{"compound": "Mg2V2Zr", "space_group": "I4/mmm, no. 139", "method": "r2SCAN", "remark": "not the ground state; doubtful", "formation energy [eV/atom]": 0.3}
{"compound": "BaSrAg2P2", "space_group": "P-3m1", "method": "PBEsol+SOC", "bulk modulus [GPa]": 61}
{"compound": "BiZnAsO", "space_group": "R-3m, no. 166", "method": "SevenNet-0 (machine-learned potential)", "volume [Å³/atom]": 19}
{"compound": "NaTbO2", "space_group": "I41/amd, no. 141", "system": "-1% (001) biaxial strain", "method": "PBEsol", "strain normal to the (001) plane [%]": 1.295}